## tetragonal Ta (P42/mnm), vacancy-trapped carbon, most stable inequivalent Ta site, C coordinated by 7 Ta, host Ta relaxed off their lattice sites
r2SCAN results
lowest of the three local vibrational mode energies of C (host atoms fixed): 45 meV
energy quantum of the second-highest of the three localised carbon vibrations with the host held fixed: 52 meV
ħω_max of the three C modes (fixed host): 93 meV